{"compound": "cubic Co", "space_group": "No. 225", "method": "r2SCAN+rVV10", "mass per unit volume [g/cc]": 9.12, "E_hull (compound itself excluded from the hull) [meV/atom]": 5, "atomisation energy per atom [eV/atom]": 4.99, "DOS at the Fermi level [per eV per atom]": 0.62, "lab value": "density = 8.7 g/cm³ (α, fcc, high-temperature phase), cohesive energy = 440 kJ/mol (fcc, heat of atomization at 298 K)"}
{"compound": "tetragonal Li₆Si₂O₇", "space_group": "No. 113", "method": "r²SCAN", "mass per unit volume [g/cc]": 2.44, "E_hull (compound itself excluded from the hull) [meV/atom]": 16, "atomisation energy per atom [eV/atom]": 5.19}